Calculated properties

According to r2SCAN+U, a random alloy of Sr2V0.375Sn0.625O4 in I4/mmm has an E_form of -2.8 eV per atom. According to r2SCAN+rVV10, a randomly substituted solid solution of CuAl0.5Ga0.5Te2 in I-42d has an E_form of -0.4 eV per atom.